Crystal & Symmetry & System & Functional & Remark & Result \\
\hline
NbSn4S6Se4 & P3m1 & - & HSE06+D3(BJ) & - & D(E) averaged from about 0.4 eV below to about 0.4 eV above E$_F$ 0.136 states/eV per atom \\
NaCl-type neptunium monotelluride & - & $\mathrm{Y_{Np}}$, 1 in 16 & DFT (PBEsol) & - & D(E) averaged from about 0.4 eV below to about 0.4 eV above E$_F$ 3.195 states/eV per atom; spin polarization around the Fermi energy 85.96 %; total spin moment m$_s$ of the cell 66.73 Bohr magnetons; max. atomic spin moment m$_s$ 3.895 Bohr magnetons \\
ordered Ta$_{0.5}$Nb$_{0.5}$N & P$\bar{6}$2m & $\mathrm{v_{N}}$ (q = 0), 36-atom cell & DFT (PBEsol) & - & D(E) averaged from about 0.4 eV below to about 0.4 eV above E$_F$ 0.228 states/eV per atom \\
Mg4Ag4BiSb3 & I4mm & - & HSE06 hybrid DFT & - & D(E) averaged from about 0.4 eV below to about 0.4 eV above E$_F$ 0.127 states/eV per atom \\
VCo$_2$Si$_3$ & R3m & $\mathrm{Ni_{Co}}$ (next to 7 Si and 1 V), 1 in 8 & HSE06 hybrid DFT & - & D(E) averaged from about 0.4 eV below to about 0.4 eV above E$_F$ 0.239 states/eV per atom \\
La$_2$Pd$_3$AgGe$_4$ & C222 & - & r2SCAN meta-GGA & - & D(E) averaged from about 0.4 eV below to about 0.4 eV above E$_F$ 0.457 states/eV per atom \\
β-Mn-type Mo$_3$Al$_2$C & - & - & r2SCAN meta-GGA & - & D(E) averaged from about 0.4 eV below to about 0.4 eV above E$_F$ 0.617 states/eV per atom \\
Ge$_5$SiC & Imm2 & $\mathrm{In_{Ge}}$ (site 7 of 10), 10% In & DFT-LDA & doubtful & D(E) averaged from about 0.4 eV below to about 0.4 eV above E$_F$ 0.168 states/eV per atom \\
ordered Ta$_{0.5}$Nb$_{0.5}$Mo & P4/mmm & $\mathrm{W_{Mo}}$, 12.5% W & r²SCAN+SOC & - & D(E) averaged from about 0.4 eV below to about 0.4 eV above E$_F$ 0.725 states/eV per atom \\
BaAuGe & P2$_1$3 & $\mathrm{Pt_{Au}}$, 25% Pt & r²SCAN+SOC & - & D(E) averaged from about 0.4 eV below to about 0.4 eV above E$_F$ 0.446 states/eV per atom \\
Pt$_5$InGe & P4/mmm & $\mathrm{Cu_{Pt}}$ (12-fold site), 1 in 20 & HSE06 hybrid DFT & - & D(E) averaged from about 0.4 eV below to about 0.4 eV above E$_F$ 0.260 states/eV per atom \\
IrAg$_2$Zn$_8$ & Immm & - & DFT (PBEsol) & - & D(E) averaged from about 0.4 eV below to about 0.4 eV above E$_F$ 0.264 states/eV per atom \\
Ti4Mo3Al9 & P4/mmm & V substituting for Ti (site 2 of 3), 1 in 8 & DFT (PBEsol) & - & D(E) averaged from about 0.4 eV below to about 0.4 eV above E$_F$ 0.641 states/eV per atom \\
Pt2AgSe4 & I41/amd & N substituting for Se, 1 in 16 & HSE06 hybrid DFT & - & D(E) averaged from about 0.4 eV below to about 0.4 eV above E$_F$ 0.351 states/eV per atom \\
La$_2$Au & Pnma & - & WC & - & D(E) averaged from about 0.4 eV below to about 0.4 eV above E$_F$ 1.043 states/eV per atom \\
Sc$_4$SbTe$_3$ & C2/m & $\mathrm{I_{Te}}$ (site 1 of 2), 1 in 18 & r²SCAN+D3(BJ)+SOC & - & D(E) averaged from about 0.4 eV below to about 0.4 eV above E$_F$ 0.695 states/eV per atom \\